DFT results

Q: What does DFT-r2SCAN give for Zn2SnO4 (P4122) doped with Mo on 3.12% of the Zn sites (7.7×10²⁰ cm⁻³) (uncharged dopants in a regular array, each next to 6 oxygen atoms, r2SCAN lattice as before doping, SOC ignored) (remark: not checked against measurements)?
A: The Mo contribution to the conduction band minimum is 1.7 % and the energy of the minority-spin conduction band edge relative to the majority-spin edge is 0.007 eV.

Q: What does DFT-r2SCAN give for rutile GeO2 (P42/mnm) doped with Mo on 4.17% of the Ge sites (1.5×10²¹ cm⁻³) (periodic charge-neutral doping, pristine r2SCAN lattice constants, SOC not included) (remark: not checked against measurements)?
A: The Mo contribution to the conduction band minimum is 0.6 % and the energy of the minority-spin conduction band edge relative to the majority-spin edge is 0.016 eV.